{"formula": "Mn₃Si", "sg": "Pm3̄n", "xc": "WC", "DOS within ~0.2 eV of E_F [states/eV per atom]": 1.396, "spin polarisation near the Fermi level [%]": 28.54, "largest local spin magnetic moment μ_spin [μ_B]": 0.478, "experiment": "Mn3Si (DO3, Fm-3m): ordered moment 1.7 μB (for Mn, B site, neutron diffraction)"}